Computed values

DFT (LDA) gives W2MoGeSi5 (space group Cm) (+1.5% biaxial strain in the (001) plane) (remark: doubtful) an electronic density of states near the Fermi level (within about 0.2 eV) of 0.114 states/eV per atom.

DFT-PBEsol predicts that ZrTaTi2Si4 (space group Pmmm) (-1.2% biaxial strain in the (100) plane) has a cell length a of 3.694 Å, a lattice constant b of 4.380 Å, a c-axis length of 7.495 Å, a mass per unit volume of 6.576 g/cm³, an average nearest-neighbor distance of 2.615 Å and a shortest bond length from Zr to its first coordination sphere of 2.661 Å.

DFT-PBE gives T′-Pr₂CuO₄ a magnetization M of 0.50 μB per atom.

DFT-PBEsol predicts that TaNbRu2 (space group P4mm) (+4.5% biaxial strain in the (110) plane, other dimensions held) has a calculated bandgap energy of 0.00 eV.

DFT-PBE predicts that SrCaSn₂O₆ (space group P4/mmm) has a formation energy from the elements of -2.12 eV per atom.

DFT (LDA) predicts that CdCr₂Te₄ (space group Fd-3m) (remark: doubtful: it includes the strain energy of another functional's geometry) has a formation energy from the elements of -0.08 eV per atom.

DFT-PBEsol gives ScInN₂ (space group R-3m) (-0.75% biaxial strain parallel to (0001)) (remark: without LO-TO splitting) a highest Γ-point phonon frequency of 590 cm-1.

vdW-DF-cx predicts that Hf₂TiS₆ (space group P-3m1) has a formation energy from the elements of -1.73 eV per atom.

DFT-PBEsol gives K5AgSe3 (space group P-62m) (+0.75% biaxial strain in the (0001) plane) (remark: without LO-TO splitting) a highest Γ-point phonon frequency of 169 cm-1.

PET-OMAD-S (machine-learned potential) predicts that Ta₂O₅ (space group Pmmn) (-1.5% [010] uniaxial strain) (remark: doubtful) has an elastic strain energy of 2.454 meV/atom and a σ (uniaxial, tension positive) of -3.660 GPa.

DFT-PBEsol predicts that Rh5Ga2As (space group Pbam) (+0.5% biaxial strain in the (100) plane) has a mean atomic volume of 13.8 Å^3/atom.

PET-MAD-S 1.6 (machine-learned potential) gives TiV2NbSi4 (space group Pmm2) a lowest Γ-point phonon frequency excluding acoustic modes (imaginary reported as negative) of -58.52 cm-1.

DFT (LDA) gives dolomite-type BaB₂TiO₆ a calculated smallest direct gap of 2.554 eV.

DFT-r2SCAN gives K₂Mn₈O₁₇ (space group C2/m) a maximum atom-resolved spin moment of 3.010 Bohr magnetons.

PBE0@PBE gives Rb₂HgF₄ (space group I4/mmm) (using the Cs₂HgF₄ cell parameters) a calculated bandgap energy of 4.41 eV.

DFT-r2SCAN gives Mo5Ag2 (space group Fmmm) (-2.25% biaxial strain in the (001) plane, other dimensions held) an average nearest-neighbor distance of 2.626 Å, a shortest bond length from Ag to its first coordination sphere of 2.626 Å and a longest Ag bond length in the first coordination shell of 3.199 Å.

DFT-PBE gives AuAg₂In₃ (space group Amm2) (+2% [100] uniaxial strain) an electronic density of states near the Fermi level (within about 0.2 eV) of 0.292 states/eV per atom.

DFT-PBE predicts that Ni5Te8 (space group P-3m1) (+1.6% biaxial strain in the (11-20) plane, other dimensions held) has an average nearest-neighbor distance of 2.628 Å, a shortest bond length from Te to its first coordination sphere of 2.613 Å and a longest Te bond length in the first coordination shell of 2.690 Å.

PET-OMAD-S+D3(BJ) (machine-learned potential) predicts that NaLiNb₂O₆ (space group R3) (at 6 GPa) has a mean atomic volume of 10.6 Å^3/atom.

DFT-PBE predicts that Mn₃InSn (space group Pnma) has a cell length a of 7.421 Å, a lattice constant b of 5.436 Å and a c-axis length of 8.514 Å.

DFT-HSE06 predicts that an atomically thin sheet of TiS₂ has an ionization energy of 5.99 eV.

DFT-PBEsol gives TaNb2CN2 (space group P-6m2) (+4.5% biaxial strain in the (0001) plane) a mean atomic volume of 11.7 Å^3/atom.

Experiment gives GaP0.75As0.25 (alloy, F-43m) a band gap of 2.12 eV (300 K, indirect, single-crystal epitaxial film, optical measurement). HSEsol gives Ga₄P₃As (space group Amm2) (at 1.5 GPa) a calculated bandgap energy of 1.96 eV.

PET-MAD-S 1.6 (machine-learned potential) gives orthorhombic Ni₂Ge (+1% biaxial strain parallel to (100)) an elastic strain energy of 1.696 meV/atom and a mean in-plane normal stress in the tension-positive convention of 2.423 GPa.

DFT-PBEsol predicts that Ta3Te2Se (space group P-6m2) has a mass per unit volume of 12.70 g/cm³, an average nearest-neighbor distance of 2.743 Å, a cell length a of 3.292 Å, a c-axis length of 12.21 Å and a Ta-site bond distance averaged over the first neighbor shell of 2.743 Å.

DFT-PBEsol predicts that Ga₃AlAsP₂Sb (space group Aem2) has a calculated bandgap energy of 0.44 eV.

DFT-PBEsol predicts that PdFe2 (space group C2/c) has an electronic density of states near the Fermi level (within about 0.2 eV) of 0.916 states/eV per atom, a spin polarization around the Fermi energy of -68.49 % and a maximum atom-resolved spin moment of 2.718 Bohr magnetons.

DFT-PBEsol predicts that calcite-type FeBO₃ (space group R-3c) (collinear AFM, moments changing sign from one (0001) plane to the next) has a magnetization M of 0.00 μB per atom.

optB88-vdW gives TaSTe (space group P-6m2) a mean atomic volume of 23.6 Å^3/atom.

DFT-PBEsol gives Cs₆ZnSnSe₆ (space group Cm) a mass per unit volume of 4.365 g/cm³, an average nearest-neighbor distance of 2.903 Å, a cell length a of 9.516 Å, a lattice constant b of 14.16 Å, a c-axis length of 8.454 Å and a β (conventional cell) of 103.7 degrees.

revPBE predicts that Y2ZnSe4 (space group Fd-3m) has a calculated bandgap energy of 0.33 eV.

DFT-PBEsol gives Cd₂InGa₃O₈ (space group R-3m) (+2.4% biaxial strain parallel to (0001)) a mean atomic volume of 12.4 Å^3/atom.